Calculated properties

formula  space group  case  method  remark  result
D03 Fe3Ge  -  (110) surface  DFT (r2SCAN)  -  surface energy per unit area 1.70 J/m²
GaVF5  No. 15  -  r²SCAN+U  the magnetic order is undecided  magnetic moment 0.43 μB per atom
ZnAl2SiN4  Cmc21  -  DFT (r2SCAN)  -  volume per atom 10.3 Å³ per atom
Cu15V9O32  No. 12  (111) surface  DFT (r2SCAN)  -  surface energy per unit area 0.65 J/m²
KNa3Nb2SbAsO12  No. 12  -  DFT (r2SCAN)  -  calculated band gap 3.28 eV
Ag3Ga2Te5  C2  -  DFT (r2SCAN)  -  G-modulus 12 GPa; Young's modulus 34 GPa
AlHf4N3  No. 187  -  DFT (r2SCAN)  -  E_form -1.49 eV atom⁻¹
Ba2WO2N2  No. 14  (010) surface  HSE06, with the vacuum from r²SCAN  -  depth of the HSE06 conduction band minimum below the vacuum level -0.20 eV; HSE06 ionisation potential (IP) for the lowest-energy facet 3.85 eV
MgZn4O5  Pna21  (010) surface  DFT (r2SCAN)  -  IP 6.35 eV
TaV3C  No. 62  interstitial hydrogen atom  DFT (r2SCAN)  -  H binding energy (one added atom) 0.52 eV; effective volume of one added hydrogen atom 1.9 Å3; difference in total cell magnetic moment (with minus without one interstitial H atom) 0.00 Bohr magnetons
HgSe6S2  No. 1  non-spin-polarized  r²SCAN+rVV10  -  E_form 0.06 eV atom⁻¹
Hf10PdZn3Pb2  No. 38  -  r²SCAN+rVV10  -  mass per unit volume 12.47 g/cc; E_compound − E_competing phases 55 meV/atom; atomization energy per atom 5.38 eV atom⁻¹; density of states at the Fermi level 0.64 per eV per atom
In4SnSe3S  No. 205  -  r²SCAN+rVV10  -  mass per unit volume 5.58 g/cc; E_compound − E_competing phases -9 meV/atom; atomization energy per atom 3.41 eV atom⁻¹
Ir19Al17Si25  No. 44  -  DFT (r2SCAN)  -  G-modulus 63 GPa; Young's modulus 170 GPa
Be3TeSe2  Cmc21  -  r²SCAN+rVV10  -  largest principal effective mass of holes 1.04 m_e; VB1–VB2 splitting at the VBM 0.04 eV; smallest separation ΔE_min to the next band for near-edge hole states 0.00 eV; energy separation between the VBM and the opposite-spin valence band edge 0.00 eV
GdSc15O24  No. 1  -  DFT (r2SCAN)  the magnetic order is undecided  highest magnetic moment on any atom 6.83 Bohr magnetons; net magnetization 0.16 T; energy gain of the FM state over the most stable alternative spin configuration 0.0 meV per magnetic atom